{"compound": "tetragonal Mg2Mo4NiRh5", "space_group": "No. 139", "system": "-1% biaxial strain in the (001) plane", "method": "DFT-PBEsol", "density of electronic states g(E) within roughly 0.4 eV on either side of the Fermi level [states/eV per atom]": 0.661, "mean in-plane normal stress in the tension-positive convention [GPa]": -3.844}
{"compound": "trigonal MgHg2F6", "space_group": "No. 162", "method": "vdW-DF-cx", "remark": "doubtful: it includes the strain energy of another functional's geometry", "formation enthalpy [eV atom⁻¹]": -2.09}
{"compound": "rhombohedral Ti2Ni3Cu3", "space_group": "No. 155", "method": "EAM (force field)", "remark": "without LO-TO splitting", "ω_max(Γ) [1/cm]": 312}
{"compound": "trigonal GaYN2", "space_group": "No. 164", "method": "SCAN+rVV10", "reciprocal of the direction-averaged inverse hole effective mass [m_0]": 0.794}
{"compound": "orthorhombic ordered Rb0.5Na0.5Mg0.5Cd0.5Bi", "space_group": "No. 25", "method": "MACE-MPA-0 (machine-learned potential)", "remark": "without LO-TO splitting", "ω_max(Γ) [1/cm]": 187}
{"compound": "MnNiGe", "space_group": "P63/mmc", "system": "spins up-down-up-down", "method": "MVS", "largest local magnetic moment (spin contribution) [μ_B]": 3.449}
{"compound": "tetragonal Zr2WC2", "space_group": "No. 127", "method": "PET-MAD-S 1.6 (machine-learned potential)", "formation enthalpy [eV atom⁻¹]": -0.41}
{"compound": "orthorhombic V6Al2C", "space_group": "No. 71", "method": "SevenNet-0 (machine-learned potential)", "remark": "doubtful", "isotropic shear modulus μ (Hill approximation) [GPa]": 50.97, "VRH-averaged elastic modulus E [GPa]": 141.1, "isotropic Poisson ratio (VRH)": 0.384, "isotropic aggregate VP [km s⁻¹]": 7.182, "vt (polycrystal) [km s⁻¹]": 3.116, "Debye temperature from elastic constants [K]": 445.0}
{"compound": "monoclinic C7H4NiO2S7", "space_group": "No. 15", "system": "at 2 GPa", "method": "DFT-r2SCAN", "me* [m_0]": 3.01}
{"compound": "tetragonal Y2Pt5Si2", "space_group": "No. 123", "method": "DFT-HSE06", "average volume per atom [A^3/atom]": 17.0}
{"compound": "tetragonal NbCu2", "space_group": "No. 139", "method": "DFT-r2SCAN", "Debye temperature from elastic constants [K]": 352.8}
{"compound": "monoclinic TaPt5", "space_group": "No. 12", "method": "DFT-r2SCAN", "formation enthalpy [eV atom⁻¹]": -0.56}
{"compound": "NiAs-type BaO", "space_group": "P63/mmc", "system": "at 8 GPa", "method": "DFT-r2SCAN", "remark": "doubtful: two programs disagree under PBEsol", "reciprocal of the direction-averaged inverse hole effective mass [m_0]": 1.068}
{"compound": "rhombohedral NaLuTe2", "space_group": "No. 166", "method": "DFT-PBEsol", "formation enthalpy [eV atom⁻¹]": -1.24}
{"compound": "BaYAg4", "space_group": "F-43m", "method": "DFT-r2SCAN", "formation enthalpy [eV atom⁻¹]": -0.08}
{"compound": "orthorhombic Mg3STe2", "space_group": "No. 44", "method": "PET-OMAD-S (machine-learned potential)", "bulk modulus [GPa]": 40}